Computed values

Q: What does TASK give for oxygen vacancy near the a-La₂O₃/a-SiO₂ interface (3.3 Å into the amorphous SiO2 from interface 2, at a site bonded to 2 Si) (remark: one site in one model; a metastable level in HSE06; a nearby site is lower; a lower state of another sort isn't counted; the same calculation in HSE06 missed its lab check)?
A: The trap energy E_T − E_V for the +2/+1 transition, with respect to the a-La₂O₃ valence band is 1.11 eV.